Simulation summary

Within DFT-r2SCAN, ScRbGeCl6 (11-20) in #149 (d_slab = 10.0 Å) is found to have a surface formation energy of 0.16 J/m².
The (110) surface of Sc2InAlN4 in P4/mmm (8.9 Å film) was studied in DFT-PBEsol, where its surface formation energy equals 0.99 J/m².
Within WC, the (11-20) surface of V4AgGaC2 in P-6m2 (4.3 Å film) (remark: doubtful: it includes the strain energy of another functional's geometry) is found to have a surface formation energy of 2.77 J/m².
NiPtCo2Fe2 (10-10) in #164 (d_slab = 3.5 Å) was studied in EAM (force field), where its surface formation energy equals 2.38 J/m².